DFT results

Task: estimate the DD-PBE0 on HSE06 geometries result for Ni$_{Al}$ in wurtzite aluminium nitride (charge -1, spin 1, about Cs symmetry, nucleus: Al with 4 N at 1.85 to 1.92 Å, 3.06 Å from the atom with the most spin).
Answer: aluminum-27 nuclear quadrupole coupling eQV_zz/h -4.72 MHz and site spin magnetisation (Voronoi-cell integration) 0.002 electrons

Task: estimate the r2SCAN on HSE06 geometries result for the Y$_{Al}$-O$_{i}$ associate in sapphire (aluminum(III) oxide) (charge -1, spin 1/2, about C1 symmetry, nucleus: Al with 7 O at 1.85 to 2.13 Å, 2.0 Å from the atom with the most spin) (remark: this charge is never the stable one).
Answer: aluminum-27 nuclear quadrupole coupling eQV_zz/h 2.83 MHz and site spin magnetisation (Voronoi-cell integration) -0.006 electrons